First-principles data

Task: estimate the r²SCAN with HSE06 band edges result for Co on Zr's site in La2Zr2O7 [Fd-3m] (remark: further charges may be stable).
Answer: transition level above valence band (+3/+2) 0.87 eV, transition level below conduction band (+3/+2) 4.73 eV, transition level above valence band (+2/+1) 0.92 eV, transition level below conduction band (+2/+1) 4.68 eV, transition level above valence band (+1/0) 1.42 eV and transition level below conduction band (+1/0) 4.19 eV

Task: estimate the r²SCAN with HSE06 band edges result for the point defect Al_Sn in Cu4CdZnSn2S8 [P-42m, tetragonal] (1c site (0, 0, 0.5), most favorable growth conditions for this defect).
Answer: formation energy with Fermi level at valence band top (charge 0) 0.90 eV and formation energy with Fermi level at valence band top (charge -1) 0.96 eV